DFT results

We ran r2SCAN on a neutral Na vacancy in Na₆O₂BrCl [Fm-3m] (supercell of 40 atoms) and found that its total spin magnetic moment of the cell is 0.995 μ_B and its max. atomic spin moment m_s is 0.343 μ_B. When O-site N (site 3 of 4) in LaScSi₂O₇ [C2] (4.76% N doping) is calculated with r2SCAN, the total spin magnetic moment of the cell is 1 μ_B and the max. atomic spin moment m_s is 0.573 μ_B. We ran r²SCAN+rVV10 on Mn-site Cu in manganese monosulfide [R-3m] (1-in-14 replacement) and found that its total spin magnetic moment of the cell is 4 μ_B and its max. atomic spin moment m_s is 4.319 μ_B. We ran r2SCAN on a neutral Cr vacancy (site 1 of 4) in Cr₄S₃Se₃ [R3] (supercell of 30 atoms) (remark: doubtful: the moment doesn't fit the electron count, so bands are partly filled on this k-mesh) and found that its total spin magnetic moment of the cell is 1.083 μ_B and its max. atomic spin moment m_s is 2.991 μ_B. When P substituting for C (next to 3 Si and 1 Ti) in TiSiC2 [R3m] (7.14% P) is calculated with HSE06 (remark: doubtful), the total spin magnetic moment of the cell is 0.500 μ_B and the max. atomic spin moment m_s is 0.140 μ_B. We ran r2SCAN on a neutral P vacancy in wurtzite aluminium phosphide [P6₃mc] (supercell of 36 atoms) (remark: doubtful) and found that its total spin magnetic moment of the cell is 0.500 μ_B and its max. atomic spin moment m_s is 0.034 μ_B. When Ge-site Al in GeSi₂N₄ [I-42d] (1-in-4 replacement) is calculated with PBE, the total spin magnetic moment of the cell is 1 μ_B and the max. atomic spin moment m_s is 0.059 μ_B. When Sn-site Bi (next to 3 S and 3 Se) in a sheet of Sn₃S₂Se₄ (1-in-9 replacement) is calculated with revTPSS (remark: doubtful), the total spin magnetic moment of the cell is 0.500 μ_B and the max. atomic spin moment m_s is 0.044 μ_B. When N-site C (site 4 of 8) in Ge₃Si₃N₈ [Cc] (1-in-16 replacement) is calculated with PBE (remark: doubtful), the total spin magnetic moment of the cell is 0.500 μ_B and the max. atomic spin moment m_s is 0.201 μ_B. We ran PBEsol on Ga-site Sn in InGaTe₂ [I4/mcm] (1-in-8 replacement) (remark: doubtful: the moment doesn't fit the electron count, so bands are partly filled on this k-mesh) and found that its total spin magnetic moment of the cell is 0.726 μ_B and its max. atomic spin moment m_s is 0.080 μ_B. We ran RPBE on Al-site Si in Ga₃AlAs₄ [P3m1] (1-in-4 replacement) (remark: doubtful) and found that its total spin magnetic moment of the cell is 0.221 μ_B and its max. atomic spin moment m_s is 0.048 μ_B. When Ge-site Ag in alpha-PbO2-type germanium oxide (25% Ag doping) is calculated with PBEsol (remark: doubtful: the moment doesn't fit the electron count, so bands are partly filled on this k-mesh), the total spin magnetic moment of the cell is 0.757 μ_B and the max. atomic spin moment m_s is 0.266 μ_B. When a neutral In vacancy (site 1 of 2) in In₂GaAlN₄ [I-4] (supercell of 32 atoms) is calculated with PBE, the total spin magnetic moment of the cell is 1 μ_B and the max. atomic spin moment m_s is 0.270 μ_B. When a neutral Cu-on-Li antisite (site 2 of 2) in Li2CuMoWO8 [P1] (26-atom cell) is calculated with r²SCAN+rVV10, the total spin magnetic moment of the cell is 2 μ_B and the max. atomic spin moment m_s is 0.513 μ_B. We ran r2SCAN on Hf-site vanadium in a sheet of hafnium(IV) selenide (1-in-12 replacement) (remark: doubtful) and found that its total spin magnetic moment of the cell is 1.036 μ_B. We ran vdW-DF on a neutral Zn vacancy (site 2 of 3) in MgZnO₂ [Pm] (supercell of 24 atoms) and found that its total spin magnetic moment of the cell is 2 μ_B and its max. atomic spin moment m_s is 0.505 μ_B. We ran r²SCAN+D3(BJ) on Al-site Cd (site 3 of 3) in Al₃GaO₆ [Cm] (1-in-12 replacement) and found that its total spin magnetic moment of the cell is 1 μ_B and its max. atomic spin moment m_s is 0.379 μ_B. We ran HSE06 on Na-site Cd (site 2 of 3) in NaAgCl₂ [P3m1] (11.1% Cd doping) (remark: doubtful) and found that its total spin magnetic moment of the cell is 0.999 μ_B. We ran PBEsol on Ga substituting for Si in ZrSiO4 [C2] (25% Ga) and found that its total spin magnetic moment of the cell is 1 μ_B and its max. atomic spin moment m_s is 0.372 μ_B. When Ga-site Zn in ScInGaAlS₆ [R3] (1-in-4 replacement) is calculated with PBE (remark: doubtful), the total spin magnetic moment of the cell is 0.195 μ_B and the max. atomic spin moment m_s is 0.016 μ_B. We ran PBE on Se-site Bi (next to 3 Cd and 1 Zn) in CdZn₂Se₃ [P3m1] (1-in-12 replacement) (remark: doubtful: the moment doesn't fit the electron count, so bands are partly filled on this k-mesh) and found that its total spin magnetic moment of the cell is 0.632 μ_B and its max. atomic spin moment m_s is 0.374 μ_B. When Ba substituting for Rb in RbLuSe2 [R-3m] (1 in 7) is calculated with revTPSS (remark: doubtful), the total spin magnetic moment of the cell is 0.237 μ_B and the max. atomic spin moment m_s is 0.020 μ_B. We ran PBE on a neutral N vacancy (site 4 of 6) in GaAlN2 [Cm] (24-atom cell) (remark: doubtful) and found that its total spin magnetic moment of the cell is 0.190 μ_B and its max. atomic spin moment m_s is 0.062 μ_B. When Ge-site Ga in a sheet of GeBiSbTe₄ (1-in-4 replacement) is calculated with PBEsol (remark: doubtful: the moment doesn't fit the electron count, so bands are partly filled on this k-mesh), the total spin magnetic moment of the cell is 0.555 μ_B and the max. atomic spin moment m_s is 0.048 μ_B.